DFT results

Within r2SCAN+rVV10, AcCl$_6$RbSr [P$\bar{3}$1c] is found to have a mean atoms-in-molecules (AIM) charge on Rb of 0.88 e, a mean atoms-in-molecules (AIM) charge on Sr of 1.63 e, a mean atoms-in-molecules (AIM) charge on Ac of 2.27 e and a mean atoms-in-molecules (AIM) charge on Cl of -0.80 e.